First-principles data

Within HSE06 on r2SCAN geometries, an O atom (bonded to 2 Ga and 1 Zn; 2.96 Å from the defect) at interstitial H (charge +1; as a hydroxyl; nearest metals Ga at 2.5 Å, Ga at 2.6 Å, In at 2.9 Å, In at 3.3 Å and Zn at 3.5 Å) in amorphous In-Ga-Zn oxide (In:Ga:Zn = 1:3:2) (remark: such values missed their lab check; a learned potential made the glass; the sign means little, as η is near 1) is found to have a C_Q(¹⁷O) of 5.14 MHz.
An O atom (bonded to 1 In and 3 Zn; 2.71 Å from the defect) at an O vacancy (charge +2; the missing O was bonded to 1 In and 2 Zn; nearest metals Zn at 2.2 Å, In at 2.6 Å, Zn at 2.9 Å, Zn at 3.2 Å and In at 3.2 Å) in non-crystalline In–Ga–Zn oxide with [In]:[Ga]:[Zn] = 3:1:2 was studied in HSE06 on r2SCAN geometries (remark: such values missed their lab check; a learned potential made the glass), where its C_Q(¹⁷O) equals -2.21 MHz.
Within DFT (r2SCAN), an O atom (neighbours Zn at 1.88 Å (which has 4 O), Zn at 1.88 Å (3 O), In at 2.05 Å (5 O); 2.49 Å from the defect) at an O vacancy holding one H (charge +1; as H on metal; the missing O was bonded to 1 In, 1 Ga and 1 Zn; nearest metals Ga at 1.7 Å, Zn at 2.1 Å, In at 2.3 Å, Zn at 2.8 Å and Zn at 3.0 Å) in amorphous InGaZnO4 (remark: such values missed their lab check; a learned potential made the glass) is found to have a C_Q(¹⁷O) of 3.84 MHz and an electric field gradient asymmetry parameter of 0.35.
Within LAK on r2SCAN geometries, an O atom (bonded to 2 In and 2 Ga at 1.91 to 2.39 Å) in non-crystalline In–Ga–Zn oxide with [In]:[Ga]:[Zn] = 4:1:1 (defect-free, melt-quenched sample 1) (remark: such values missed their lab check; a learned potential made the glass) is found to have a C_Q(¹⁷O) of 4.30 MHz.